Crystal, Space group, System, Theory, Ionization potential [eV]
(100) YTaN2O surface, "Pnma, #62", 5.7 Å thick layer, DFT-PBEsol, 4.81
WMo2SnS8, "Pm, #6", "nanosheet, number of layers: 1", mBEEF, 6.12
DyTlSe2, R-3m, "(11-20) surface, 4.1 Å film", DFT-PBEsol, 5.04
CdSnZn2Te4, I-4, "(100) surface, 9.8 Å film", HISS+SOC, 5.74
(010) Cd2Hg2ZnS5 surface, "Cm, #8", 6.1 Å thick layer, SOGGA, 5.68
Ge2Si, P2/m, "(001) surface, 9.7 Å film, hydrogen-capped", DFT-HSE06, 4.91
(010) Si surface, "P21/m, #11", H-terminated 5.8 Å slab, r2SCAN+rVV10, 5.46
(11-20) In2Al3P5 surface, "R3m, #160", 4.0 Å thick layer, revTPSS, 5.82